Simulation summary

Within r2SCAN+rVV10, the delafossite-type PtCoO2 (11−20)–Pt (111) interface is found to have a work of separation of 2.43 J/m², a work of adhesion (at most twice the metal's surface energy) of 2.43 J/m², a contact angle of 81 degrees and a spacing of 2.14 Å.
Ni(001) on Al-ended LiAlO2(101) (γ-LiAlO2 structure) was studied in r2SCAN+rVV10 (remark: this method failed a lab check: a work of adhesion's change between two substrates), where its work of separation equals 1.75 J/m², its work of adhesion (at most twice the metal's surface energy) equals 1.75 J/m² and its contact angle equals 113 degrees.